Q: What does r2SCAN+rVV10 give for La4GeSbSe2 (space group P2/m, no. 10)?
A: The bulk modulus is 64 GPa.

Q: What does r²SCAN give for Al5CuMo2 (space group P4/mmm, no. 123)?
A: The bulk modulus is 158 GPa.

Q: What does r2SCAN+rVV10 give for In2Te (space group P-3m1, no. 164)?
A: The bulk modulus is 31 GPa.

Task: estimate the r²SCAN result for La2RuRh3Sb4 (space group P-4m2).
Answer: bulk modulus 126 GPa

Q: What does r²SCAN give for GaPdLi2 (space group F-43m, no. 216)?
A: The bulk modulus is 75 GPa.

Task: estimate the r2SCAN+rVV10 result for La5P4Se (space group Immm).
Answer: bulk modulus 78 GPa

Q: What does r²SCAN give for NpMn2Ge2 (space group I4/mmm)?
A: The bulk modulus is 82 GPa.

Q: What does r2SCAN+rVV10 give for CdMg4Te5 (space group P3m1, no. 156)?
A: The bulk modulus is 39 GPa.